SOGGA11 predicts that NiCu₂Sn₄ (C2/m) has a DOS within ~0.4 eV of E_F of 0.392 states/eV per atom. r2SCAN predicts that Au₂Ag (I4₁/amd) has a DOS within ~0.4 eV of E_F of 0.290 states/eV per atom.